First-principles data

rev-vdW-DF2//r2SCAN+rVV10 predicts that the reaction O-Hf(NEtMe)3* + NH2 → O-Hf(NEtMe)2(NMeCHMe)* + NH3 (hydrogen abstraction by a radical; following O-H* + Hf(NEtMe)4 → O-Hf(NEtMe)3* + HNEtMe; the grafted Hf is bonded to one O and one OH of the surface) on α-cristobalite SiO$_{2}$(101) with single silanols (one OH per surface Si) at 4.9 per nm² (1.63 nm² cell) (remark: not checked against measurements; no saddle was found) has an energetic span δE, max(E$_{j}$ − E$_{i}$) with state j after state i, desorption included of 0.12 eV.
BEEF-vdW on rescaled rev-vdW-DF2 geometries gives out-diffusion of carbon at the (110) face of molybdenum (1.8 C atoms/nm², from its most stable site up to 2.15 Å deep to that on the surface) a ZPE-uncorrected overall barrier of 1.00 eV.